Simulation summary

Formula; Symmetry; System; Method; Remark; Result; lab value
Mg₃SSeTe; P3m1; -; PET-OMat-S (machine-learned potential); -; cell volume per atom 27.9 A^3/atom; -
Hg₄Se₃Te; P3m1; -; PBE; doubtful: it includes the strain energy of another functional's geometry; formation enthalpy -0.15 eV atom⁻¹; -
V2S3Se; P3m1; -; PBE+D3(BJ); -; "D_calc 4.536 g cm⁻³; ⟨dNN⟩ 2.355 Å; a 3.170 Å; cell length c 23.31 Å; average nearest-neighbor distance at the 6-coordinate V site 2.367 Å"; -
rutile TiO2; P42/mnm; -; PBE+U; -; theoretical direct band gap 2.272 eV; smallest direct gap = 3.2 eV (rutile)
TaMoN₂; P4/mmm; -; PBE; doubtful: it includes the strain energy of another functional's geometry; formation enthalpy -0.47 eV atom⁻¹; -
Ga4NPAs2; I-4; -1% biaxial strain in the (001) plane; PET-OMAD-S (machine-learned potential); -; "total energy per atom referenced to zero strain 1.540 meV atom⁻¹; half-trace of the in-plane stress tensor (compression negative) -1.349 GPa"; -
B2 AgCd; -; -; PBEsol; -; "elastic modulus C44 58.65 GPa; Poisson's ratio from the Hill-averaged bulk and shear moduli 0.400"; -
W4SeS7; Cm; -3% biaxial strain in the (100) plane; PBE+D3(BJ); -; theoretical direct band gap 1.245 eV; -
Ga₂WB₂; Imm2; -; RPBE; -; theoretical band gap Eg 0.00 eV; -
SnInAg₂; Cmmm; -2% equibiaxial strain in (010); PBE; -; theoretical band gap Eg 0.00 eV; -
Zn₂MgN₂; P3̄m1; -; LDA; doubtful: the gap is so narrow that the bands may be inverted; electron effective mass m* 0.05 m_e; -
Y₂Sc₃N₅; Immm; -; PBEsol; -; lowest ω_opt(Γ) (< 0 if imaginary) 141.0 cm⁻¹; -